Simulation summary

BaIrGa2 (R-3m); revTPSS; density of states within about 0.2 eV of the Fermi energy: 0.700 states/eV per atom; mean Fermi speed: 5.145 10⁵ m/s
BaSrCa2Cu (P4/mmm); DFT-HSE06; density of states within about 0.2 eV of the Fermi energy: 0.780 states/eV per atom
HfZrZn (P63/mmc); r2SCAN+rVV10; density of states within about 0.2 eV of the Fermi energy: 1.186 states/eV per atom
IrAg7 (Fm-3m); DFT (LDA); density of states within about 0.2 eV of the Fermi energy: 0.401 states/eV per atom
TiRhCu (C2/c), +4.5% biaxial strain in the (010) plane; rMS-RPBEl; density of states within about 0.2 eV of the Fermi energy: 0.529 states/eV per atom; energy relative to the unstrained structure: 52.20 meV/atom; average in-plane stress (tensile positive): 13.07 GPa
NbTiFe (Imma); r2SCAN+SOC (remark: doubtful); density of states within about 0.2 eV of the Fermi energy: 0.767 states/eV per atom; maximum atom-resolved spin moment: 2.033 Bohr magnetons; largest orbital moment magnitude on any atom: 0.035 Bohr magnetons
PdRh3 (P4/mmm); DFT-HSE06; density of states within about 0.2 eV of the Fermi energy: 1.049 states/eV per atom; mean Fermi speed: 4.566 10⁵ m/s
YGe3 (Pm-3m); DFT (LDA); density of states within about 0.2 eV of the Fermi energy: 0.503 states/eV per atom; Voigt–Reuss–Hill shear modulus: 35.59 GPa; E_VRH: 94.05 GPa; c11: 117.3 GPa; c12: 72.85 GPa; c44: 48.78 GPa
CaCd4Zn2 (I4/mmm); WC; density of states within about 0.2 eV of the Fermi energy: 0.289 states/eV per atom
τ-MnAl (P4/mmm), -1.6% biaxial strain in the (110) plane; HSE03; density of states within about 0.2 eV of the Fermi energy: 0.382 states/eV per atom; spin polarization near EF: -49.27 %; maximum atom-resolved spin moment: 3.877 Bohr magnetons [observed: unstrained MnAl (τ, P4/mmm): ordered moment 1.94 μB (for Mn)]
CoSi (Immm), +3.38% shear strain between [010] and [001]; DFT (LDA); density of states within about 0.2 eV of the Fermi energy: 0.554 states/eV per atom; mean Fermi speed: 3.059 10⁵ m/s
CaLaRh2 (Fm-3m); r2SCAN+rVV10; density of states within about 0.2 eV of the Fermi energy: 0.462 states/eV per atom; mean Fermi speed: 6.121 10⁵ m/s
Fe3In (Pm-3m); DFT-HSE06; density of states within about 0.2 eV of the Fermi energy: 0.636 states/eV per atom; spin polarization near EF: -61.68 %; maximum atom-resolved spin moment: 3.087 Bohr magnetons
AuAl (P213), on the lattice of PtAl; DFT-PBEsol; density of states within about 0.2 eV of the Fermi energy: 0.185 states/eV per atom
Ni2AuZn3 (P4/mmm); rSCAN; density of states within about 0.2 eV of the Fermi energy: 0.380 states/eV per atom
NbMoCu2Al4 (P-4m2); r2SCAN+SOC; density of states within about 0.2 eV of the Fermi energy: 0.632 states/eV per atom
RuGe (P6/mmm), on the lattice of FeGe; r2SCAN+SOC; density of states within about 0.2 eV of the Fermi energy: 0.654 states/eV per atom; maximum atom-resolved spin moment: 0.854 Bohr magnetons; largest orbital moment magnitude on any atom: 0.042 Bohr magnetons
HfCuNi (I4mm); M06-SX; density of states within about 0.2 eV of the Fermi energy: 0.228 states/eV per atom; mean Fermi speed: 7.876 10⁵ m/s
CaLaPd2As2 (P-3m1), +1.2% uniaxial strain along [11-20]; DFT-r2SCAN; density of states within about 0.2 eV of the Fermi energy: 0.259 states/eV per atom; energy relative to the unstrained structure: 0.836 meV/atom; tension-positive uniaxial stress: 1.129 GPa
NbAu2 (P6/mmm); AM05+SOC; density of states within about 0.2 eV of the Fermi energy: 0.309 states/eV per atom; mean Fermi speed: 6.276 10⁵ m/s
TaTiSi2 (Amm2), at the lattice parameters of ZrTiSi2; DFT-PBEsol; density of states within about 0.2 eV of the Fermi energy: 0.654 states/eV per atom; mean Fermi speed: 3.727 10⁵ m/s; intraband plasma frequency ωp (isotropic average): 4.358 eV; direction-averaged resistivity scaling figure of merit (ρ0λ): 11.73 10⁻¹⁶ Ω m²
Ti3S3Se2Te (R3), uniaxial [0001] strain of +1.2%; rVV10; density of states within about 0.2 eV of the Fermi energy: 0.360 states/eV per atom; energy relative to the unstrained structure: 0.406 meV/atom; tension-positive uniaxial stress: 0.448 GPa
Zr3Ge (Pm-3m); DFT (LDA); density of states within about 0.2 eV of the Fermi energy: 1.179 states/eV per atom; mean Fermi speed: 3.476 10⁵ m/s
MgNb2Ni3 (P4/mmm), biaxial ε∥ = -0.8%, (001) plane; DFT-r2SCAN; density of states within about 0.2 eV of the Fermi energy: 0.649 states/eV per atom; energy relative to the unstrained structure: 1.231 meV/atom; average in-plane stress (tensile positive): -1.908 GPa
In2Te3 (R-3c), on the lattice of Sc2Te3; DFT-PBEsol; density of states within about 0.2 eV of the Fermi energy: 0.076 states/eV per atom
Co2NiAl (P4/mmm); DFT (LDA); density of states within about 0.2 eV of the Fermi energy: 1.284 states/eV per atom; mean Fermi speed: 1.905 10⁵ m/s; spin polarization near EF: -57.97 %; maximum atom-resolved spin moment: 1.170 Bohr magnetons
NbRu7 (P-6m2); optB86b-vdW; density of states within about 0.2 eV of the Fermi energy: 0.886 states/eV per atom
PbGe7 (I-42m); optPBE-vdW; density of states within about 0.2 eV of the Fermi energy: 0.047 states/eV per atom
TiNbWAl (P4mm), under an applied pressure of 2.5 GPa; DFT-PBEsol; density of states within about 0.2 eV of the Fermi energy: 0.553 states/eV per atom; mean Fermi speed: 2.840 10⁵ m/s
TaNbInC (P-6m2); DFT-r2SCAN; density of states within about 0.2 eV of the Fermi energy: 0.405 states/eV per atom
TiNbMoN3 (Cm); DFT-PBEsol; density of states within about 0.2 eV of the Fermi energy: 0.198 states/eV per atom; Voigt–Reuss–Hill shear modulus: 230.8 GPa; E_VRH: 563.8 GPa; intraband plasma frequency ωp (isotropic average): 1.756 eV; direction-averaged resistivity scaling figure of merit (ρ0λ): 45.10 10⁻¹⁶ Ω m²; Voigt-Reuss-Hill Poisson ratio ν_VRH: 0.222
Nb3Zn (Pm-3m), at the lattice parameters of Zr3Zn; WC; density of states within about 0.2 eV of the Fermi energy: 1.515 states/eV per atom; mean Fermi speed: 2.908 10⁵ m/s